First-principles data

With GGA-PBEsol, we obtain for L12 Fe<sub>3</sub>Ni a crystallographic density D<sub>x</sub> of 8.889 g cm⁻³, an average nearest-neighbor distance ⟨d<sub>NN</sub>⟩ of 2.463 angstrom, a lattice parameter along the a axis of 3.483 angstrom, an average nearest-neighbor distance around Ni (CN = 12) of 2.463 angstrom and an average nearest-neighbor distance around Fe (CN = 12) of 2.463 angstrom.
With r²SCAN, we obtain for monoclinic copper silver oxide CuAg<sub>2</sub>O (C2/m) a crystallographic density D<sub>x</sub> of 8.937 g cm⁻³, an average nearest-neighbor distance ⟨d<sub>NN</sub>⟩ of 2.166 angstrom, a lattice parameter along the a axis of 4.938 angstrom, a unit cell dimension b of 9.302 angstrom, a c-axis length of 4.822 angstrom and a β (conventional cell) of 97.81 degrees.